Simulation summary

compound; symmetry; functional; remark; result
Al₅LuMn₂; I4/mmm, tetragonal; MS-B86bl; -; "density of states within about 0.4 eV of the Fermi level 0.409 states/eV per atom; largest spin moment on one atom 2.813 μB"
ordered TlGaS₁.₅Se₀.₅; R3m, rhombohedral; PET-OMAD-S (machine-learned potential); doubtful: it includes the strain energy of another functional's geometry; formation energy -0.34 eV/atom